Computed values

At the r²SCANh level, triclinic Be8Cd8Ge16AsP31 (space group P1, triclinic) shows a calculated band gap with spin-orbit coupling of 1.71 eV, a density of 4.14 g/cm³ and an energy above competing phases of 47 meV/atom.
At the r²SCANh level, triclinic Mg15ZnTa8N24 (space group P1, triclinic) shows a calculated band gap with spin-orbit coupling of 4.05 eV, a density of 5.85 g/cm³ and an energy above competing phases of 56 meV/atom.
At the r²SCANh level, monoclinic Cu8Ge8O7N8S (space group Cm, monoclinic) shows a calculated band gap with spin-orbit coupling of 2.07 eV, a density of 5.19 g/cm³ and an energy above competing phases of 113 meV/atom.
According to hybrid DFT (HSE06), orthorhombic CsAg3Ta12O32 (space group P222, orthorhombic) has a calculated band gap with spin-orbit coupling of 3.75 eV, a density of 9.72 g/cm³ and an energy above competing phases of 55 meV/atom.
At the r²SCANh level, monoclinic Ag16HgCd7Si8S32 (space group Cm, monoclinic) shows a calculated band gap with spin-orbit coupling of 2.07 eV, a density of 4.62 g/cm³ and an energy above competing phases of 0 meV/atom.
At the r²SCANh level, monoclinic BiIn8Ga16Al7O48 (space group C2, monoclinic) shows a calculated band gap with spin-orbit coupling of 2.61 eV and a density of 5.94 g/cm³.
At the r²SCAN's bands with HSE06's correction to the gap (with spin-orbit coupling) level, tetragonal AgCd2AlTe4 (space group I-42m, tetragonal) (temperature: 300, carriers: electrons, doping: 19) shows a calculated band gap with spin-orbit coupling of 1.57 eV.
According to r²SCANh, triclinic La17Bi6InO36 (space group P1, triclinic) has a calculated band gap with spin-orbit coupling of 3.52 eV and a density of 6.67 g/cm³.
According to hybrid DFT (HSE06), monoclinic LaSc15Ta16O64 (space group C2, monoclinic) has a calculated band gap with spin-orbit coupling of 5.76 eV.
According to hybrid DFT (HSE06), orthorhombic Mg56SnSi7N48 (space group F222, orthorhombic) has a calculated band gap with spin-orbit coupling of 2.72 eV.
At the r²SCANh level, monoclinic Ba8Ca7La8Bi8ZnO48 (space group C2/m, monoclinic) shows a calculated band gap with spin-orbit coupling of 3.46 eV, a density of 6.84 g/cm³ and an energy above competing phases of 17 meV/atom.
According to hybrid DFT (HSE06), cubic Ga7AlP8 (space group F-43m, cubic) has a calculated band gap with spin-orbit coupling of 2.24 eV, a density of 3.88 g/cm³ and an energy above competing phases of 3 meV/atom.
At the r²SCANh level, monoclinic Cu16Zn7GeSi8S32 (space group Cm, monoclinic) shows a calculated band gap with spin-orbit coupling of 2.48 eV, a density of 4.00 g/cm³ and an energy above competing phases of 18 meV/atom.
At the hybrid DFT (HSE06) level, In17Al6SbO36 (space group P1) shows a calculated band gap with spin-orbit coupling of 1.61 eV.
According to hybrid DFT (HSE06), rhombohedral PdGe64 (space group R-3m, rhombohedral) has a calculated band gap with spin-orbit coupling of 0.35 eV.
At the DFT (r2SCAN) level, Ag8Mg15Al8SnTe32 (space group I-4) shows a calculated band gap with spin-orbit coupling of 1.40 eV.
At the HSEsol level, monoclinic Rb8Na16Sb8TeSe31 (space group Cm, monoclinic) shows a calculated band gap with spin-orbit coupling of 2.32 eV, a density of 3.79 g/cm³ and an energy above competing phases of 8 meV/atom.
At the HSEsol level, Rb24BaCd7I40 (space group I-4m2) shows a calculated band gap with spin-orbit coupling of 3.37 eV, a density of 4.20 g/cm³ and an energy above competing phases of 36 meV/atom.
According to hybrid DFT (HSE06), monoclinic ScGa11Si36C36N12 (space group Cm, monoclinic) has a calculated band gap with spin-orbit coupling of 3.53 eV.
According to hybrid DFT (HSE06), monoclinic BiSb24As7S48 (space group Cm, monoclinic) has a calculated band gap with spin-orbit coupling of 1.66 eV.
According to hybrid DFT (HSE06), triclinic Mg7ZnSb8F40 (space group P1, triclinic) has a calculated band gap with spin-orbit coupling of 5.50 eV.
According to hybrid DFT (HSE06), monoclinic Lu15ScZr16O56 (space group C2, monoclinic) has a calculated band gap with spin-orbit coupling of 5.82 eV.
At the hybrid DFT (HSE06) level, monoclinic BiSc15Ta16O64 (space group C2, monoclinic) shows a calculated band gap with spin-orbit coupling of 4.45 eV.
According to hybrid DFT (HSE06), Zn8In8SbP7S8 (space group P1) has a calculated band gap with spin-orbit coupling of 1.32 eV, a density of 4.47 g/cm³ and an energy above competing phases of 88 meV/atom.
According to r²SCANh, cubic Mg26GeSe27 (space group Fm-3m, cubic) has a calculated band gap with spin-orbit coupling of 2.87 eV, a density of 4.26 g/cm³ and an energy above competing phases of 21 meV/atom.
According to G0W0 from r²SCAN (with r²SCAN's spin-orbit coupling added), Cd2Zn2TeSe3 (space group C2) (gap: G0W0, wavelength: 589, thickness: 500) has a calculated band gap with spin-orbit coupling of 1.84 eV and a calculated excess of the least direct gap over the band gap with spin-orbit coupling of 0.00 eV.
According to HSEsol, tetragonal CaMg7Hg8Cd16Se32 (space group P-42m, tetragonal) has a calculated band gap with spin-orbit coupling of 1.42 eV, a density of 5.72 g/cm³ and an energy above competing phases of 25 meV/atom.
At the HSEsol level, monoclinic Mg15SnTe8S8 (space group C2, monoclinic) shows a calculated band gap with spin-orbit coupling of 2.07 eV, a density of 3.33 g/cm³ and an energy above competing phases of 92 meV/atom.
According to r²SCANh, In8Al23BP32 (space group P-42m) has a calculated band gap with spin-orbit coupling of 2.40 eV, a density of 3.10 g/cm³ and an energy above competing phases of 38 meV/atom.
At the hybrid DFT (HSE06) level, In17Mo3AsO36 (space group P1) shows a calculated band gap with spin-orbit coupling of 2.40 eV, a density of 6.84 g/cm³ and an energy above competing phases of 46 meV/atom.
According to r²SCANh, triclinic In24GaAl7N32 (space group P1, triclinic) has a calculated band gap with spin-orbit coupling of 1.34 eV, a density of 6.38 g/cm³ and an energy above competing phases of 67 meV/atom.
At the HSEsol level, tetragonal Tl24PbHg7Br40 (space group I-4m2, tetragonal) shows a calculated band gap with spin-orbit coupling of 2.46 eV, a density of 7.02 g/cm³ and an energy above competing phases of 28 meV/atom.